{"formula": "quartz (silicon dioxide)", "sg": "P3_221", "case": "complex formed by B replacing Si and interstitial K (B_Si–K_i), charge +1, spin 1/2, about C1 symmetry, nucleus: Si with 4 O at 1.59 to 1.65 Å, 1.65 Å from the atom with the most spin", "xc": "hybrid DFT (HSE06)", "remark": "the isotropic part lacks core polarization", "²⁹Si isotropic hf coupling (Axx + Ayy + Azz)/3 [MHz]": 35.4, "²⁹Si anisotropic hyperfine parameter b (with A∥ = a + 2b) [MHz]": -0.89}
{"formula": "(2×1)-reconstructed Si(100) surface with one Si–OH and one Si–H per dimer, all Si–OH on the same side of the row", "case": "N atom (in a molecule with no bond to the surface; bonded to 2 H and C; accepting an H bond from O, donating an H bond to O) of intact adsorbed BuNH2, adsorbate coverage of 0.85 per nm²", "xc": "PBEsol ΔSCF on r2SCAN+rVV10 geometries", "remark": "not checked against measurements; the surface is metastable, as it has a lower form", "core-level N 1s binding-energy shift (relative to N bonded to 2 H and C in gaseous BuNH2) [eV]": -1.17}
{"formula": "m-hafnium dioxide", "case": "complex formed by a vacancy on the Hf sublattice and interstitial H (V_Hf–H_i), M_tot = 0 μ_B at q = +1, M_tot = 1 μ_B at q = 0, metastable state at q = 0", "xc": "DFT (r2SCAN)", "remark": "one vibration describes it poorly; such values missed their lab check", "effective phonon energy at charge +1, +1/0 configuration coordinate [meV]": 49, "Huang–Rhys factor in charge state 0, starting from the geometry of charge state +1": 130, "effective phonon energy at charge 0, +1/0 configuration coordinate [meV]": 26}
{"formula": "adsorbate-free α-Al2O3(0001)", "case": "ordered monolayer of the phosphonic acid C6H2F5O3P (R-PO(OH)2 → RPO3H* + H*, R = pentafluorophenyl, H* on a surface anion), surface density 2.04 molecules per nm², 2 in each cell", "xc": "rev-vdW-DF2", "remark": "this kind of calculation missed its lab check; protons moved, so the layer isn't quite the equation's product; includes a rearrangement of the surface", "adlayer thickness from the outermost atom of the uncoated surface to that of the adsorbates, disregarding hydrogen [Å]": 8.5}